[r2SCAN shifted to the HSE06 gap] Rb₃Li₂AuF₉ (P3̄m1): no(589 nm) = 1.85, refractive index nc at 589 nm = 1.67
[r2SCAN+rVV10 shifted to the HSE06 gap] C₈H₈Cu₂N₈ (P2₁/c): refractive index at 589 nm for light polarized at 30° to a = 1.74, b-axis refractive index at 589 nm = 1.82, n (λ = 589 nm, E at 59° to c) = 1.83